DFT results

In4Te2S [Pnnm] by r2SCAN+rVV10 → ρ_calc 6.00 g cm⁻³, energy above the convex hull of competing phases 34 meV per atom, cohesive energy of the solid 3.09 eV/atom
InWO4 [#65] by r2SCAN+U → ρ_calc 8.29 g cm⁻³, energy above the convex hull of competing phases -34 meV per atom
CsMo3O9 [P6/mmm] by r2SCAN+rVV10 → ρ_calc 5.24 g cm⁻³, energy above the convex hull of competing phases 19 meV per atom, cohesive energy of the solid 5.62 eV/atom, DOS at E_F 0.11 per eV per atom
In2TiS5 [#12] by r2SCAN+rVV10 → ρ_calc 4.08 g cm⁻³, cohesive energy of the solid 4.18 eV/atom
Cu3NiO6 [#65] by DFT-r2SCAN → ρ_calc 5.90 g cm⁻³, energy above the convex hull of competing phases 107 meV per atom, cohesive energy of the solid 3.97 eV/atom, DOS at E_F 0.19 per eV per atom
KBaCuO3 [#61] by r2SCAN+U → ρ_calc 4.41 g cm⁻³, energy above the convex hull of competing phases 83 meV per atom
K6NaMg7H8F13 [#8] by DFT-r2SCAN → ρ_calc 2.61 g cm⁻³, energy above the convex hull of competing phases 10 meV per atom, cohesive energy of the solid 3.71 eV/atom
AcPdGe3 [#107] by DFT-PBEsol → ρ_calc 8.90 g cm⁻³, energy above the convex hull of competing phases -60 meV per atom, DOS at E_F 0.23 per eV per atom
Ta3Nb3O10F8 [#8] by DFT-r2SCAN → ρ_calc 5.07 g cm⁻³, energy above the convex hull of competing phases 21 meV per atom, cohesive energy of the solid 6.47 eV/atom, DOS at E_F 0.29 per eV per atom
HfTi2Mo3Si12 [#21] by DFT-r2SCAN → ρ_calc 5.96 g cm⁻³, energy above the convex hull of competing phases 45 meV per atom, cohesive energy of the solid 5.39 eV/atom, DOS at E_F 0.36 per eV per atom
BeAl4 [#87] by DFT-r2SCAN → ρ_calc 2.66 g cm⁻³, energy above the convex hull of competing phases 123 meV per atom, cohesive energy of the solid 3.52 eV/atom, DOS at E_F 0.35 per eV per atom
(NO2)B2F7 [#5] by r2SCAN+rVV10 → ρ_calc 2.35 g cm⁻³, energy above the convex hull of competing phases 6 meV per atom, cohesive energy of the solid 4.66 eV/atom
CrB-type VB [Cmcm] by DFT-r2SCAN → ρ_calc 5.72 g cm⁻³, energy above the convex hull of competing phases -56 meV per atom, cohesive energy of the solid 6.33 eV/atom, DOS at E_F 0.28 per eV per atom; vs expt.: density = 5.44 g/cm³ (CrB type, pycnometry)
BeO [#186] by DFT-r2SCAN → ρ_calc 3.04 g cm⁻³, energy above the convex hull of competing phases -2960 meV per atom, cohesive energy of the solid 6.29 eV/atom; vs expt.: BeO (alpha, hexagonal, P63mc): density = 3 g/cm³; BeO (hexagonal, P63mc): cohesive energy = 6.07 eV per atom (atomization enthalpy at 298 K, thermochemical cycle)
NaSrMg [P3m1] by DFT-r2SCAN → ρ_calc 2.05 g cm⁻³, cohesive energy of the solid 1.55 eV/atom, DOS at E_F 0.627 per eV per atom
Pt2S3 [#166] by r2SCAN+rVV10 → ρ_calc 8.97 g cm⁻³, energy above the convex hull of competing phases 77 meV per atom, cohesive energy of the solid 4.69 eV/atom, DOS at E_F 0.21 per eV per atom
GdReCo [#74] by DFT-r2SCAN → ρ_calc 12.75 g cm⁻³, energy above the convex hull of competing phases 43 meV per atom, cohesive energy of the solid 5.49 eV/atom, DOS at E_F 0.70 per eV per atom
Na2AuSb [#63] by r2SCAN+rVV10 → ρ_calc 6.03 g cm⁻³, energy above the convex hull of competing phases -45 meV per atom, cohesive energy of the solid 2.73 eV/atom
K6Ta3Nb3O12(BO3)4 [#26] by DFT-r2SCAN → ρ_calc 4.68 g cm⁻³, energy above the convex hull of competing phases 0 meV per atom, cohesive energy of the solid 6.34 eV/atom
RaAu [#62] by DFT-r2SCAN → ρ_calc 9.71 g cm⁻³, energy above the convex hull of competing phases -27 meV per atom, cohesive energy of the solid 3.15 eV/atom, DOS at E_F 0.51 per eV per atom
AlTi3Nb2N3 [#123] by DFT-r2SCAN → ρ_calc 6.00 g cm⁻³, energy above the convex hull of competing phases 64 meV per atom, cohesive energy of the solid 6.33 eV/atom, DOS at E_F 0.49 per eV per atom
NaY2Hf4C2N5 [R-3m] by DFT-PBEsol → ρ_calc 9.26 g cm⁻³, energy above the convex hull of competing phases 110 meV per atom
BaGeO3 [P212121] by DFT-r2SCAN → ρ_calc 5.02 g cm⁻³, energy above the convex hull of competing phases 15 meV per atom, cohesive energy of the solid 5.37 eV/atom; vs expt.: BaGeO3 (hexagonal): density = 4.73 g/cm³
MoGaAl4 [#20] by DFT-r2SCAN → ρ_calc 5.00 g cm⁻³, cohesive energy of the solid 4.04 eV/atom, DOS at E_F 0.167 per eV per atom
LiIr2Al4 [#166] by DFT-r2SCAN → ρ_calc 7.96 g cm⁻³, energy above the convex hull of competing phases 13 meV per atom, DOS at E_F 0.41 per eV per atom
Li2CuIn2AlTe6 [I-42d] by DFT-r2SCAN → ρ_calc 4.90 g cm⁻³, energy above the convex hull of competing phases 13 meV per atom, cohesive energy of the solid 3.08 eV/atom
ZnSi4C3N2 [I-4m2] by DFT-r2SCAN → ρ_calc 3.90 g cm⁻³, cohesive energy of the solid 5.77 eV/atom
AcScO3 [#167] by r2SCAN+rVV10 → ρ_calc 7.74 g cm⁻³, energy above the convex hull of competing phases 7 meV per atom, cohesive energy of the solid 7.21 eV/atom
monoclinic Ga2O3 by DFT-r2SCAN → ρ_calc 5.93 g cm⁻³, energy above the convex hull of competing phases -343 meV per atom, cohesive energy of the solid 4.93 eV/atom; vs expt.: density = 5.88 g/cm³ (beta), cohesive energy = 4.9031 eV per atom (β, monoclinic, 0 K)
Ge2ON2 [#189] by DFT-r2SCAN → ρ_calc 3.68 g cm⁻³, energy above the convex hull of competing phases 53 meV per atom, cohesive energy of the solid 4.64 eV/atom
Sc2TcNi [#123] by DFT-r2SCAN → ρ_calc 6.29 g cm⁻³, energy above the convex hull of competing phases 62 meV per atom, cohesive energy of the solid 5.05 eV/atom, DOS at E_F 0.85 per eV per atom
TaVSb4 [Cm] by DFT-r2SCAN → ρ_calc 9.09 g cm⁻³, cohesive energy of the solid 3.91 eV/atom, DOS at E_F 0.15 per eV per atom